First-principles data

CsK4CuO2Se (P4/mmm, No. 123), Cd-on-Cu substitution, sublattice concentration 1/4 by optPBE-vdW (remark: doubtful: the moment doesn't fit the electron count, so bands are partly filled on this k-mesh) -> net spin magnetization integrated over the cell 0.752 μB, largest local spin magnetic moment μ_spin 0.069 μB
MnPt7Si2 (I4/mmm, No. 139) by DFT (PBEsol) (remark: not the ground state; without LO-TO splitting) -> highest Γ-point phonon frequency 417 cm^-1
Na2HOBr (P21/m, No. 11), (010) slab, thickness t = 5.6 Å by DFT (PBEsol) -> VBM depth below vacuum 4.98 eV
Cs2SO3 (P-3m1, No. 164) by DFT (PBEsol) -> theoretical E_gap 4.30 eV
NaLiNb2Se4 (P-3m1, No. 164), (10-10) slab, thickness t = 6.1 Å by DFT (r2SCAN) -> VBM depth below vacuum 4.56 eV
TaMo3S7Te (P3m1, No. 156), neutral Ta interstitial, 36-atom simulation cell by r2SCAN+SOC -> density of states within about 0.4 eV of the Fermi energy 0.216 states/eV per atom
Cu2ZnSnS2Te2 (Fmm2, No. 42) by DFT (r2SCAN) -> cell volume per atom 24.0 Å^3/atom
InBiTe (Pnma, No. 62), Sb-on-Te substitution, sublattice concentration 1/8 by DFT (r2SCAN) -> lattice parameter a 17.29 Å, b 4.441 Å, c 5.622 Å, average distance from the dopant site to its 3 nearest neighbors 2.836 Å, ΔV/V (per-atom volumes) -0.945 %
Ni5Si (Pmmn), (001) surface, 9.8 Å film by HSE03 (remark: doubtful: the cells may be in different spin or electronic states, so their differences needn't come from the stated change) -> work function 4.16 eV
AgCu8 (R-3, No. 148) by SOGGA -> density of states within about 0.2 eV of the Fermi energy 0.304 states/eV per atom
TiPt5P (P4/mmm, No. 123), S-on-P substitution, sublattice concentration 1/4 by hybrid DFT (HSE06) -> substitutional energy 2.29 eV
NaBaIrH6 (F-43m), Ni substituting for Ir, 1 in 4 by TASK -> net spin magnetization integrated over the cell 1 μB, largest local spin magnetic moment μ_spin 0.481 μB
SrScAgTe2Se (Cmc21) by DFT (PBEsol) -> cell volume per atom 26.6 Å^3/atom
BeHgZnS3 (Imm2, No. 44) by r2SCAN+SOC -> cell volume per atom 19.5 Å^3/atom
Ir2ZnGa (P4/mmm, No. 123) by DFT (r2SCAN) -> cell volume per atom 13.6 Å^3/atom
NaScS2 (R-3m, No. 166), (11-20) slab, thickness t = 3.7 Å by HISS -> VBM depth below vacuum 6.87 eV